Calculated properties

Task: estimate the transition-state theory on optB88-vdW//r²SCAN+rVV10 result for the reaction Mo(CO)6 → Mo(CO)5* + CO* at a full inhibitor layer of bis(dimethylamino)dimethylsilane (bound by SiMe2(NMe2)2 → SiC4H12N* + C2H6N*; 1.1 per nm²) on bare TiN(100) (1.78 nm² cell, gas at 10 Pa) (remark: not checked against measurements; no saddle was found; the products lie above the transition state; with estimated vibrations).
Answer: log10 of the forward rate per site in s⁻¹, ignoring the reverse reaction (250 °C) 0.9